1. Ti4Ni2O (R3m): r2SCAN meta-GGA (remark: the magnetic order is undecided) maximum magnetic moment on an individual atom 0.47 μB, spontaneous magnetization 0.33 T, magnitude of the spin polarisation of the Fermi-level density of states 35 %, magnetic energy difference ΔE = E_other − EFM (lowest-energy other order) 2 meV per magnetic atom
2. BeS(110) covered by rhombohedral Al2O3(01-12): r2SCAN+rVV10 with HSE06 band edges valence band offset Ev(Al2O3) − Ev(BeS) -2.96 eV, conduction band offset Ec(Al2O3) − Ec(BeS) 1.15 eV